With transition-state theory on optB88-vdW//r2SCAN+rVV10 (no better than guessing on published processes), we obtain for the initial uptake of MoCl5 after the inhibitor 1,2,4-triazole (100 Pa; a full layer wherever it stays) on bare W(110) versus amorphous Si3N4 with 4.3 NH2 and 4.3 NH per nm² (precursor at 10 Pa) (remark: r2SCAN+rVV10 missed its lab check on sticking probabilities; first steps on ideal surfaces, not a film's selectivity; one patch of a glass that a learned potential made; the slab has a lower form; this approach missed its lab check on selectivity; uptake on Si3N4 may be too high; uptake on W(110) may be too high) a log10[uptake rate on W(110) / uptake rate on Si3N4] at 250 °C of 0.0.